Simulation summary

HSE predicts that ZrO2 (space group P6_3/mmc, no. 194) has a calculated band gap of 2.01 eV. In the lab, ZrO2 (phase not stated) shows a band gap of 5.8 eV.

QSGW gives ordered Rb0.25K0.5Li0.25Ge0.75Si0.25 (space group Pmn2_1, no. 31) a calculated band gap of 2.58 eV.

HSE gives Y3Si6N11 (space group P4bm) a calculated band gap of 4.31 eV.

r²SCAN gives LiCr5As6 (space group Pnnm, no. 58) a calculated band gap of 0.00 eV.

HSE predicts that LiAgFeNbO5 (space group C2, no. 5) has a calculated band gap of 3.06 eV.

r²SCAN gives Cr3Ni3Pd (space group Cmcm) a calculated band gap of 0.00 eV.

r2SCAN+U gives Ni2FeO2(BO3) (space group Cmcm, no. 63) a calculated band gap of 2.46 eV.

r2SCAN+rVV10 gives ZnRuF7 (space group P-3) a calculated band gap of 2.01 eV.

r²SCAN predicts that V3Co3GaGe2 (space group P-62m, no. 189) has a calculated band gap of 0.00 eV.

GW (G0W0 from HSE06) gives In3As5F12 (space group Cc) (start: HSE06) a calculated band gap of 4.20 eV.

GW (G0W0 from HSE06) gives Na2Cd12S15 (space group P1) (start: HSE06) a calculated band gap of 2.13 eV.

r²SCAN predicts that InZr3N5 (space group C2/m, no. 12) has a calculated band gap of 1.22 eV.

r2SCAN+U gives AgCuNi2Fe2O4(BO3)2 (space group Pbam, no. 55) a calculated band gap of 0.00 eV.

r²SCAN gives Ta3Pt4C (space group P-1) a calculated band gap of 0.00 eV.

r2SCAN+rVV10 gives ScAlMo2Sb2O12 (space group Cmmm, no. 65) a calculated band gap of 0.35 eV.

r2SCAN+rVV10 gives Sc3AsO6 (space group P-1, no. 2) a calculated band gap of 4.01 eV.

r2SCAN+U+rVV10 predicts that Fe7Sb10O18Br8 (space group P-1, no. 2) has a calculated band gap of 2.25 eV.

r²SCAN gives LiTmTa5 (space group P6_3/mmc, no. 194) (remark: 4f levels left out) a calculated band gap of 0.00 eV.

r²SCAN gives Nb8Fe7IrSb8 (space group R3m, no. 160) a calculated band gap of 0.00 eV.

GGA-PBEsol predicts that Sc8Ni5Ga3 (space group Pm-3m, no. 221) has a calculated band gap of 0.00 eV.

r2SCAN+U gives Sc2GaTiO5 (space group P2_1/m, no. 11) a calculated band gap of 1.68 eV.

HSE gives Th5CdAs4 (space group R3m) a calculated band gap of 0.00 eV.

r2SCAN+rVV10 gives ZnInTe (space group Pmm2, no. 25) a calculated band gap of 0.00 eV.

HSE gives SbO(AsO4) (space group C2/c) a calculated band gap of 4.00 eV.

G0W0 with spin-orbit coupling gives RbTlS3 (space group P21) a calculated band gap of 2.16 eV.

r2SCAN+U predicts that Cu3WO5 (space group Pm, no. 6) has a calculated band gap of 0.30 eV.

r²SCAN predicts that Cu2Ga2O5 (space group Cmc2_1, no. 36) has a calculated band gap of 0.25 eV.

HSE gives GaMoO4 (space group I4_1/a, no. 88) a calculated band gap of 2.11 eV.

r²SCAN predicts that BaY2TiO6 (space group P63/mcm) has a calculated band gap of 3.59 eV.

DD-r2SCANH with spin-orbit coupling predicts that SrScAlTiO6 (space group R3, no. 146) has a calculated band gap of 5.89 eV.

r²SCAN predicts that Mg2FeRuO6 (space group R3, no. 146) has a calculated band gap of 1.06 eV.

r²SCAN gives FeCo5Pd2N2 (space group I4/mmm, no. 139) a calculated band gap of 0.00 eV.